Simulation summary

Task: estimate the r²SCAN result for RhIr2Pt6 [Fmmm, #69].
Answer: DOS at E_F with SOC 1.33 per eV per atom and E_coh (SOC) 5.39 eV per atom

Q: What does r²SCAN+rVV10 give for La2Au2Sb [P4/mbm, #127]?
A: The DOS at E_F with SOC is 0.47 per eV per atom.

Task: estimate the r²SCAN result for Sr2PtCuP2 [P-6m2, #187].
Answer: ⟨ε_2^inter⟩ (800–2500 nm) 7.9

Q: What does r²SCAN give for Ba3Ge6O9N4 [P3]?
A: The electron mass m* in the basal (ab) plane is 0.37 m₀ and the effective electron mass in the c direction is 0.49 m₀.

Q: What does HSE06 give for RaV(PO4)2 [C2/m]?
A: The calculated direct band gap is 3.11 eV and the calculated band gap in the presence of spin-orbit coupling is 3.03 eV.

Q: What does r²SCAN+rVV10 give for Na2ScCl5 [Cmcm, #63]?
A: The VB1–VB2 splitting is 0.09 eV.

Q: What does r²SCAN+U+rVV10 shifted to the HSE06 gap give for CsCo2PdBr8 [R-3, #148]?
A: The n(E ⊥ c) at 589 nm is 2.54 and the refractive index along the c axis at 589 nm is 2.22.

Q: What does r²SCAN give for Nb3N2 [R-3c, #167]?
A: The niobium 4d density of states at the Fermi energy per eV per niobium atom is 0.74 and the nitrogen 2p density of states at the Fermi energy per eV per nitrogen atom is 0.10.